| compound | symmetry | system | functional | remark | result |
|---|---|---|---|---|---|
| W3MoS7Te | - | sheet, -1.2% biaxial strain in its plane | PW91 | - | harmonic average of the effective mass of holes over crystal directions 0.510 m0 |
| ordered In0.25Ga0.75P | No. 160 | +0.8% biaxial strain in the (11-20) plane | GGA-PBEsol | - | harmonic average of the effective mass of holes over crystal directions 0.217 m0; strain energy per atom 1.313 meV/atom; mean in-plane normal stress in the tension-positive convention 1.329 GPa |
| Sn2GeSiO8 | Pmmm | +2% biaxial strain in the (100) plane, other dimensions held | r²SCAN | - | harmonic average of the effective mass of holes over crystal directions 1.667 m0; strain energy per atom 10.94 meV/atom; mean in-plane normal stress in the tension-positive convention 8.455 GPa |
| Mg2Cd2SSeTe2 | Pmm2 | +0.5% biaxial strain in the (001) plane | GGA-PBEsol | - | harmonic average of the effective mass of holes over crystal directions 0.295 m0 |
| ordered Ga0.5Al0.5N | No. 26 | -2% uniaxial strain along [010] | GGA-PBE | - | harmonic average of the effective mass of holes over crystal directions 0.655 m0; strain energy per atom 4.167 meV/atom; uniaxial stress (tension positive) -5.878 GPa |
| ZrSiC2 | No. 156 | - | r²SCAN | - | harmonic average of the effective mass of holes over crystal directions 1.183 m0 |
| HfSn3O8 | No. 21 | - | r²SCAN | doubtful | harmonic average of the effective mass of holes over crystal directions 2.663 m0 |
| pseudobrookite magnesium dititanate | - | -2% biaxial strain in the (100) plane | optB88-vdW | doubtful | harmonic average of the effective mass of holes over crystal directions 1.011 m0 |
| InAlO3 | R32 | - | vdW-DF-cx | doubtful | harmonic average of the effective mass of holes over crystal directions 1.892 m0 |
| aluminum arsenide | - | -0.75% uniaxial strain along [111] | GGA-PBEsol | - | harmonic average of the effective mass of holes over crystal directions 0.233 m0; strain energy per atom 0.520 meV/atom; uniaxial stress (tension positive) -0.935 GPa |
| ordered Sn0.5Ge0.5O | No. 36 | at 4.5 GPa | optB88-vdW | - | harmonic average of the effective mass of holes over crystal directions 1.395 m0 |
| cubic perovskite lead titanate | - | - | PW91 | - | harmonic average of the effective mass of holes over crystal directions 0.450 m0 |
| Cu3In2ScO6 | No. 12 | - | GGA-PBE | doubtful | harmonic average of the effective mass of holes over crystal directions 3.640 m0 |
| In5ScN6 | No. 146 | on the lattice of In5AlN6 | r²SCAN | - | harmonic average of the effective mass of holes over crystal directions 0.427 m0 |
| Sn2ZrTiO6 | No. 99 | - | GGA-PBE | - | harmonic average of the effective mass of holes over crystal directions 0.535 m0 |
| MgZnSSe | No. 25 | - | GLLB-SC | - | harmonic average of the effective mass of holes over crystal directions 0.509 m0 |
| Ba3ZrTi2O9 | No. 35 | - | LAK | doubtful | harmonic average of the effective mass of holes over crystal directions 1.301 m0 |
| TiGe3C4 | No. 156 | - | GFN1-xTB (tight binding) | - | harmonic average of the effective mass of holes over crystal directions 0.861 m0; polycrystalline shear modulus in the Voigt-Reuss-Hill approximation 77.99 GPa; modulus of elasticity (Hill average) 200.9 GPa; C11 292.6 GPa; C12 107.5 GPa |
| Mg6SeTe5 | No. 65 | - | GGA-PBEsol | - | harmonic average of the effective mass of holes over crystal directions 0.313 m0 |
| GeSi5 | No. 44 | +3.6% shear strain between [100] and [001] | GFN1-xTB (tight binding) | doubtful: the gap is so narrow that the bands may be inverted | harmonic average of the effective mass of holes over crystal directions 0.295 m0 |
| FeOCl-type titanium nitride bromide | - | - | LDA | doubtful | harmonic average of the effective mass of holes over crystal directions 0.236 m0 |
| ordered Cd0.25Zn0.75O | No. 215 | - | LDA (VWN) | doubtful: the gap is so narrow that the bands may be inverted | harmonic average of the effective mass of holes over crystal directions 0.187 m0 |
| CTiO4 | Pmn21 | - | GGA-PBE | doubtful | harmonic average of the effective mass of holes over crystal directions 1.080 m0 |
| scandium oxysulfide | No. 194 | +0.5% uniaxial strain along [1-100] | GGA-PBE | - | harmonic average of the effective mass of holes over crystal directions 0.878 m0 |